Simulation summary

Hf(OMe)4 adsorbed on amorphous SiO2 with 4.1 Si-CH3 per nm² (coverage 0.69 per nm², intact) was studied in RPBE-D3//r2SCAN+rVV10 (remark: not checked against measurements; one small patch, and a learned potential made the glass; counts from the monomer, though the vapour can be largely dimers), where its adsorption energy E$_{ads}$ (negative = exothermic) equals -0.48 eV.